C<sub>3</sub>Si<sub>2</sub>Ti (space group I-4m2), +1% biaxial strain in the (001) plane by PBEsol on HSE06 bands+SOC (remark: doubtful) → μ<sub>e</sub> at 300 K (⊥ strained plane) 7.300 cm² V⁻¹ s⁻¹, μ<sub>h</sub> (300 K, directional average) 260.5 cm² V⁻¹ s⁻¹, hole mobility at 300 K averaged over directions in the strained plane 226.5 cm² V⁻¹ s⁻¹, 300 K hole mobility in the direction normal to the strained plane 328.6 cm² V⁻¹ s⁻¹
CuAu-ordered Ga<sub>0.5</sub>Al<sub>0.5</sub>N (space group P-4m2), +1.6% biaxial strain in the (001) plane by PBEsol on HSE06 bands+SOC (remark: doubtful) → μ<sub>e</sub> at 300 K (⊥ strained plane) 881.7 cm² V⁻¹ s⁻¹; vs experiment: Ga0.5Al0.5N (alloy, P63mc): electron mobility 74 cm²/(V s) (film, 4.4e+18 carriers per cm³, n-type, Si-In co-doped)